DFT results

With r²SCAN, we obtain for La2Pd5Ge (space group I4mm) a lightness in the CIE L*a*b* color space of 76, a CIELAB a* of -2, a CIELAB yellow-blue coordinate b* of 7 and a CIE 1976 a,b chroma of 7.